{"compound": "rhombohedral KTlSn₂Br₆", "space_group": "R3, no. 146", "method": "LDA (VWN)", "remark": "doubtful: it includes the strain energy of another functional's geometry", "ΔH_mix relative to TlSnBr₃ (R3c) and KSnBr₃ (R3c) [meV per atom]": -0.036}